HSE06 predicts that Cu on B's site in BN in F-43m (charge +1, spin 3/2, about Td symmetry, nucleus: B with 4 N at 1.55 to 1.56 Å, 5.13 Å from the atom with the most spin, mean of 12 alike) has a ¹¹B quadrupolar coupling constant CQ of -0.08 MHz, a ∫(ρ↑ − ρ↓) dV over the atom's Voronoi cell of 0.003 electrons and a p-orbital spin population in the atom's PAW sphere of 0.002 electrons.